First-principles data

Within r²SCAN+rVV10, 42.9Ta$_{2}$O$_{5}$–45.7ZrO$_{2}$–11.4SiO$_{2}$ glass (mol%) (remark: a learned potential made the glass) is found to have a ρ of 6.56 g/cm³.